compound & system & theory & remark & ligand uptake energy (negative = exothermic) [eV] \\
\hline
HfF4(100) & reaction HfI2* + F* + HI(g) → HfI3* + HF(g) at a top Hf atom (originally bonded to 6 F), surface unit cell of 1.52 nm² & RPBE//r2SCAN+rVV10 & not checked against measurements; a state may be metastable & 1.22 \\
clean monoclinic HfO2(-111) surface & reaction Hf* + CH3OH(g) → Hf(OCH3)* + H* (on O) at a top Hf atom (originally bonded to 6 O), surface unit cell of 1.31 nm² & RPBE//r2SCAN+rVV10 & not checked against measurements & -0.70 \\
amorphous Al2O3 (7.2 F nm⁻²) & reaction Al(C2H5)2* + F* + Zn(C2H5)2(g) → Al(C2H5)3* + ZnF(C2H5)(g) at a top Al atom (originally bonded to 2 O and 2 F), surface unit cell of 1.11 nm² & RPBE//r2SCAN+rVV10 & not checked against measurements; a state may be metastable; one patch of a glass that a learned potential made; the surface is metastable, as it has a lower form & 2.17 \\
α-AlF3(01-12) (CN = 5 site) & reaction Al(NMe2)2* + F* + Ga(NMe2)3(g) → Al(NMe2)3* + GaF(NMe2)2(g) at a top Al atom (originally bonded to 5 F), surface unit cell of 1.92 nm² & HSE06-D3(BJ)//r2SCAN+rVV10 & not checked against measurements; a state may be metastable & 0.58 \\
clean monoclinic HfO2(-111) surface & reaction Hf(acac)* + Hacac(g) → Hf(acac)2* + H* (on O) at a top Hf atom (originally bonded to 6 O), surface unit cell of 1.31 nm² & r2SCAN+rVV10 & not checked against measurements; a state may be metastable; crowded by its periodic images & -2.30 \\
HfF4(100) & reaction Hf* + F* + CH3OH(g) → Hf(OCH3)* + HF(g) at a top Hf atom (originally bonded to 6 F), 1.52 nm² cell & ωB97M-V//r2SCAN+rVV10 & not checked against measurements & -0.07 \\